Computed values

Crystal & Space group & System & Theory & Remark & Result \\
\hline
tetragonal Bi5 Cl3 O4 S2 & I4mm & - & r2SCAN+rVV10 & - & mass density 7.63 g/cm3; energy above the convex hull of competing phases 4 meV atom⁻¹; atomization energy per atom 3.69 eV per atom \\
Ag2TiO3 & C2/m & - & r2SCAN meta-GGA & - & net magnetic moment μ 0.0 μB per atom \\
orthorhombic F4 Rb2 S1 Zr1 & Immm & - & r2SCAN+rVV10 & - & atomic volume 21 Å³ per atom \\
elpasolite Cs2NaBiBr6 & - & - & r2SCAN+rVV10 & - & atomic volume 36 Å³ per atom \\
rhombohedral Ag2 Na2 Sn1 & R$\bar{3}$m & - & r2SCAN meta-GGA & - & atomic volume 21 Å³ per atom \\
K2RuONI5 & Pnma & - & HSE06 hybrid DFT & - & computed lowest direct bandgap 2.23 eV \\
orthorhombic La2 Rh2 Yb1 & Cmmm & - & r2SCAN meta-GGA & the magnetic order is undecided & maximum atomic magnetic moment μ$_{max}$ 0.22 μ_B; magnetisation μ$_{0M}$ 0.00 T; absolute DOS spin polarization at E$_F$ 0.0 %; energy gain of the FM state over the most stable alternative spin configuration -1 meV per magnetic atom \\
NaPdH2 & P4/mmm & - & DFT (PBEsol) & - & atomic volume 11 Å³ per atom \\
trigonal C1 Hf2 Na1 O2 & P$\bar{3}$m1 & - & r2SCAN meta-GGA & - & atomic volume 12 Å³ per atom \\
MgCdAs & F-43m & wavelength: 800, thickness: 10 & PBEsol, from the optical spectrum & - & plasma frequency of the conduction electrons 5.85 eV \\
AcInN2 & P63/mmc & - & HSE06 hybrid DFT & - & computed E$_g$ 0.9 eV \\
Nb6ReRh & Pm-3 & - & DFT (PBEsol) & - & intrinsic coherence length ξ$_0$ 68 nm; λ⟨ω²⟩ 270 meV²; Fermi-surface variation of the superconducting energy gap Δ 29 %; London penetration depth λ$_L$ in the clean limit 58 nm; Allen–Dynes logarithmic average frequency 18.6 meV \\
monoclinic Au1 Li1 Na2 Te2 & C2/c & - & r2SCAN+rVV10 & - & maximum n⁷p²/(ρv) for Brillouin scattering 3106.3 10⁻⁹ m² s/kg; pressure derivative of the average refractive index (dn/dP) 40.12 10⁻³ per GPa; maximum stress-optic coefficient 59 per TPa; maximum M$_2$ (longitudinal acoustic mode) 160.98 10⁻¹⁵ s³/kg \\
tetragonal Cs1 O2 Sb1 & P$\bar{4}$ & - & r2SCAN meta-GGA & - & mass density 4.62 g/cm3; energy above the convex hull of competing phases 34 meV atom⁻¹; atomization energy per atom 3.83 eV per atom \\
tetragonal Ca1 Cu1 F1 Te1 & P4/nmm & - & r2SCAN+rVV10 & - & pressure derivative of the average refractive index (dn/dP) 3.20 10⁻³ per GPa; maximum M$_2$ (longitudinal acoustic mode) 3.12 10⁻¹⁵ s³/kg; maximum n⁷p²/(ρv) for Brillouin scattering 609.3 10⁻⁹ m² s/kg \\
Pr2MgAu4Hg3 & R-3m & - & r2SCAN meta-GGA & 4f levels left out & computed E$_g$ 0.0 eV \\